Task: estimate the PBEsol result for GaAlP2 (R3m) (R3m order with 12% unlike pairs) (remark: doubtful: it includes the strain energy of another functional's geometry).
Answer: energy relative to the R3m order with 25% unlike pairs -0.776 meV/atom

Q: What does SevenNet-0 (machine-learned potential) give for In5Al3P8 (R3m) (R3m order with 12% unlike pairs)?
A: The energy relative to the R3m order with 25% unlike pairs is 1.482 meV/atom.